First-principles data

At the DD-r2SCANH level, a Sb(Ge) center in CdNa₂GeSe₄ in I4̄ (1 in 4) shows a theoretical gap between filled and empty levels of 1.196 eV, a net spin moment of the cell of 1 μB and a largest spin moment on one atom of 0.162 μB. According to LDA, Ag₂SrBaP₂ in P3̄m1 has a theoretical gap between filled and empty levels of 0.114 eV. According to HSE, a Vac(Sn)[0] center in ordered Si₀.₅Ge₀.₂₅Sn₀.₂₅ in Ama2 (32-atom cell) has a theoretical gap between filled and empty levels of 0.000 eV. At the HSE level, a Hᵢ[0] center in BiGaCsH in P3m1 (36-atom cell) shows a theoretical gap between filled and empty levels of 0.000 eV. At the r2SCAN0 level, a S(O) center (site 3 of 3) in V₂Y₂O₇ in C2/m (1 in 21) shows a theoretical gap between filled and empty levels of 2.338 eV, a net spin moment of the cell of 6 μB and a largest spin moment on one atom of 1.462 μB. At the LDA level, a Si(P) center in In₄PAs₂Sb in P1 (1 in 4) shows a theoretical gap between filled and empty levels of 0.000 eV. At the r²SCAN level, a Vac(Se)[0] center (site 1 of 3) in SnAg₂Se₃ in Fdd2 (24-atom cell) shows a theoretical gap between filled and empty levels of 0.019 eV. According to HSE, a Fe(Sn) center in NaCl-type SnSe (1 in 16) has a theoretical gap between filled and empty levels of 0.063 eV, a net spin moment of the cell of 4 μB and a largest spin moment on one atom of 3.538 μB. At the r²SCAN level, a neutral Sn-on-Te antisite in In2SnTe in I-42d (32-atom cell) shows a theoretical gap between filled and empty levels of 0.000 eV. At the LDA level, an As(Ge) center (site 1 of 4) in Sn₂Si₅Ge₇ in I4̄m2 (1 in 14) shows a theoretical gap between filled and empty levels of 0.000 eV. At the GGA-PBEsol level, a P(Se) center in Hg₄SSe₂Te in Pmm2 (1 in 8) shows a theoretical gap between filled and empty levels of 0.000 eV. At the HSE level, stannite Cu2CdSnSe4 in I-42m shows a theoretical gap between filled and empty levels of 0.633 eV. At the LDA+SOC level, a Re-for-Sn substitution in 2H-tin disulfide (site fraction 1/9) shows a theoretical gap between filled and empty levels of 0.000 eV. At the r2SCAN+SOC level, Li substituting for Sn in Pb3SnSe2Te2 in P4mm (1 in 4) shows a theoretical gap between filled and empty levels of 0.000 eV. According to B3LYP, a P(Al)[0] center (site 1 of 2) in ordered Ga₀.₅Al₀.₅P in Pmm2 (48-atom cell) has a theoretical gap between filled and empty levels of 1.171 eV. According to LDA, a Sb(Sn) center (next to 6 S) in PtSn₃S₇Se in Cm (1 in 6) has a theoretical gap between filled and empty levels of 0.000 eV. At the BEEF-vdW level, Cd₃O₂S in Cc shows a theoretical gap between filled and empty levels of 0.159 eV. According to LDA, a neutral Bi vacancy in Li2MgCdBi2 in P-4m2 (24-atom cell) has a theoretical gap between filled and empty levels of 0.000 eV. According to GGA-PBEsol, Al substituting for Hg (site 1 of 6) in Hg8SeTe7 in Pmm2 (12.5% Al) has a theoretical gap between filled and empty levels of 0.000 eV. According to DD-PBE0, a Cu(Ca) center in ordered Sr₀.₈Ca₀.₂O in I4/m (1 in 4) has a theoretical gap between filled and empty levels of 4.436 eV, a net spin moment of the cell of 1 μB and a largest spin moment on one atom of 0.707 μB. According to HSE, a Vac(Zr)[0] center in a sheet of ZrTe (36-atom cell) (remark: doubtful) has a theoretical gap between filled and empty levels of 0.168 eV. At the r2SCAN+rVV10 level, a Vac(C)[0] center (next to 3 Sc and 3 Y) in Sc₃YC₂S₂ in P3m1 (32-atom cell) shows a theoretical gap between filled and empty levels of 0.000 eV. At the HSE level, Bi substituting for Te (next to 6 Pb) in PbSnSeTe in R-3m (1 in 8) shows a theoretical gap between filled and empty levels of 0.000 eV. At the PBEsol+D3(BJ) level, a Sn(P) center (site 1 of 4) in GaIn₃P₂As₂ in R3m (1 in 12) shows a theoretical gap between filled and empty levels of 0.000 eV. At the HSE level, a Vac(P)[0] center (next to 3 Al and 1 Ga) in Al₃Ga₂InP₆ in P3m1 (48-atom cell) shows a theoretical gap between filled and empty levels of 0.000 eV. At the HSE level, a Pt(V) center (site 3 of 4) in V₄SrO₁₀ in P1̄ (1 in 8) shows a theoretical gap between filled and empty levels of 1.823 eV, a net spin moment of the cell of 3 μB and a largest spin moment on one atom of 0.759 μB. According to GGA-PBEsol, a Cd(Na) center (5-fold site) in MnNa₂P₂O₇ in P1̄ (1 in 8) has a theoretical gap between filled and empty levels of 0.300 eV. At the LDA level, a Vac(Ga)[0] center in GaSb in R3̄m (28-atom cell) shows a theoretical gap between filled and empty levels of 0.000 eV. At the TM level, a Vac(P)[0] center (site 1 of 2) in P₂S₇ in P1̄ (36-atom cell) shows a theoretical gap between filled and empty levels of 0.659 eV. According to HSE, a Va(F)[0] center in ZnVSrF₆ in P312 (27-atom cell) (remark: doubtful: the k-mesh, or the interpolation on it, may be too coarse) has a theoretical gap between filled and empty levels of 0.092 eV. At the HSE level, a neutral Zn-on-V antisite in V3Zn2N in P4132 (24-atom cell) shows a theoretical gap between filled and empty levels of 0.000 eV. According to SG4, a Sn(Sb) center (site 1 of 2) in SiSb₄Te₇ in P3̄m1 (1 in 12) has a theoretical gap between filled and empty levels of 0.000 eV.